Simulation summary

AM05 run on rhombohedral Ga5N2P2Sb [R3m] (remark: doubtful) finished: DOS within ~0.2 eV of EF = 0.173 states/eV per atom
LAK run on monoclinic ZnIn2Te2Se2 [C2] finished: calculated VBM–CBM gap = 1.4 eV
mBJ run on rhombohedral ZnAlAsSe [R3m] finished: harmonic mean of the directional hole effective masses = 0.345 m_0
r²SCAN run on tetragonal Tl2TeCl2Br4 [I4/m] finished: mean atomic volume = 32 Å^3/atom
PBEsol run on orthorhombic HfIr2 [Cmmm] finished: DOS within ~0.2 eV of EF = 0.596 states/eV per atom, modulus of rigidity (Hill average) = 133.5 GPa, VRH-averaged elastic modulus E = 343.8 GPa, Poisson's ratio from the Hill-averaged bulk and shear moduli = 0.288, polycrystalline longitudinal sound velocity = 4.753 km/s, shear sound speed (polycrystalline) = 2.595 km/s
r²SCAN run on tetragonal Zr3AgZn2 [P4/mmm], +1.6% equibiaxial strain in (001) finished: mean atomic volume = 19 Å^3/atom
WC run on monoclinic InAlBP3 [Cm], +2.4% axial strain along [010] at fixed cross-section finished: calculated VBM–CBM gap = 0.5 eV
optB86b-vdW run on rhombohedral HgCd3S2Se2 [R3m] finished: formation energy from the elements = -0.5 eV atom⁻¹
r²SCAN run on trigonal Ba3Zr2PbO9 [P-3m1], -2.25% equibiaxial strain in (0001) finished: lowest zone-center optical phonon frequency (negative if imaginary) = 75.52 cm^-1, mean electronic dielectric constant ε∞ = 4.598, polarization-averaged long-wavelength refractive index = 2.144, refractive index difference ne − no = 0.026
BEEF-vdW run on MgZn2SSe2 [I-4m2], +3% biaxial strain in the (100) plane finished: mean atomic volume = 25 Å^3/atom
PBEsol run on tetragonal Ba2Ca2SbTe2Cl [I4/mmm] (remark: doubtful) finished: electron effective mass m* = 0.36 m_0
HSE06 run on monoclinic FrBrCl [C2/m] finished: calculated VBM–CBM gap = 3.8 eV